Computed values

When a (101) film of Ta4FeRh (about 8 Å thick) is calculated with hybrid DFT (HSE06), the calculated band gap is 0.0 eV.
When the (10-10) facet of hexagonal Ni2ScSb in P63/mmc (10.9 Å film) is calculated with DFT (PBEsol), the calculated band gap is 0.0 eV.
We ran rev-vdW-DF2 on a sheet of monoclinic Hf2S3Te in C2/m (1 layer) (remark: doubtful: the gap is so narrow that the bands may be crossed or inverted) and found that its calculated band gap is 0.1 eV.
When Cd3Hg2S4Te in Imm2 is calculated with hybrid DFT (HSE06), the calculated band gap is 0.7 eV.
When LuFe4Ge2 in P42/mnm is calculated with hybrid DFT (HSE06), the calculated band gap is 0.0 eV.
When the (100) facet of tetragonal Zr2N2O in I4/mmm (8.0 Å film) is calculated with DFT (r2SCAN), the calculated band gap is 2.6 eV.
We ran HSE12s on zinc-blende SiGe in F-43m and found that its calculated band gap is 1.1 eV. In the lab, Si0.5Ge0.5 (alloy, amorphous) shows an optical gap of 1.43 eV (film, hydrogenated a-Si,Ge:H, about 50 at.% Ge, magnetron sputtered, Tauc plot).
We ran HISS on tetragonal PtFe8 in I4/mmm and found that its calculated band gap is 0.0 eV.
We ran HSE06+D3(BJ) on 3R-WSe2 in R3m and found that its calculated band gap is 1.5 eV. When WSe2 (2H) is measured, the band gap is 1.2 eV (indirect, bulk).
We ran hybrid DFT (HSE06) on monoclinic Y6As2P3Bi in C2 and found that its calculated band gap is 0.0 eV.
We ran r2SCAN+D3(BJ) on rhombohedral ScCl3 in R-3 and found that its calculated band gap is 4.1 eV.
We ran MS-B86bl on hexagonal Cr3NbTa3 in P-6m2 and found that its calculated band gap is 0.0 eV.